Compound & Space group & System & Method & Result \\
\hline
trigonal SrMg$_{2}$P$_{2}$O$_{8}$(10-11) surface & No. 147 & thickness t = 3.9 Å & HSE12s & electron affinity 2.1 eV \\
rhombohedral SrBi$_{2}$O$_{4}$ & No. 166 & - & r2SCAN+D3(BJ) & volume 19 Å³ per atom \\
monoclinic Y$_{3}$CoTe(0 1 0) surface & No. 11 & thickness t = 7.8 Å & PBEsol & work function 2.8 eV \\
tetragonal Hf$_{2}$ZrPd$_{9}$ & No. 123 & - & r2SCAN & lattice constant a 3.987 Å; lattice constant c 11.96 Å \\